Simulation summary

We ran r2SCAN on BaZn(CN2)2 (Pbca, orthorhombic) and found that its ΔHf is -0.6 eV/atom.

We ran r2SCAN+rVV10 with HSE06 band edges on K vacancy in KLaS2 (R-3m) (remark: further charges may be stable) and found that its number of unpaired electrons in the +3 charge state is 0.00, its number of unpaired electrons in the +1 charge state is 0.00, its number of unpaired electrons in the 0 charge state is 1 and its number of unpaired electrons in the -1 charge state is 0.00.

When Mn3O5 (P-1, triclinic) is calculated with r2SCAN+U, the V/N is 10 Å^3/atom.

We ran r2SCAN+rVV10 on YHI2 (R3m, rhombohedral) and found that its χ (monolayer) is 2.69 eV, its vertical distance between the top and bottom atoms of a layer is 4.23 angstrom, its lattice strain on going from bulk to free-standing monolayer is 0.0 %, its interlayer spacing in the crystal is 7.72 angstrom and its shortest interatomic distance between layers is 4.19 angstrom.